{"compound": "BiMn₄Se₈", "space_group": "R3̄m, rhombohedral", "method": "r2SCAN+rVV10", "states at Fermi level with spin-orbit coupling [per eV per atom]": 0.31}
{"compound": "Pt₆Zn₅In", "space_group": "Immm, orthorhombic", "method": "r²SCAN", "bulk modulus [GPa]": 190}
{"compound": "BaLa₂GeN₄", "space_group": "Cmcm, orthorhombic", "method": "r²SCAN", "hole mass (along a) [m_e]": 1.4, "hole mass (along c) [m_e]": 8.5, "hole mass (along b) [m_e]": 10}
{"compound": "FeW₃(PO₄)₆", "space_group": "P1, triclinic", "method": "r2SCAN+U", "bulk over shear modulus": 1.53, "longitudinal sound speed [km/s]": 5.19, "transverse sound speed [km/s]": 3.06, "mean sound speed [km/s]": 3.40, "Debye temperature [K]": 422, "minimum lattice thermal conductivity [W/(m K)]": 1.1}